- first TS for hydrolysing the Si-O bond of the SiF3-OSi(OH)3 cluster, a model of SiO2, in acid with H3O⁺ in water, 4 further explicit waters, etchant at 1 mol/L, associative path; at this point: Si-O forms: ωB97M-V/SMD//B3LYP-D4 Wiberg bond index (WBI) for the Si-O bond to the departing group 0.73, charge of the central Si in Knizia's intrinsic atomic orbital scheme 2.08 e, IAO charge on the leaving O -1.02 e, Wiberg index for the partially formed Si-O bond 0.26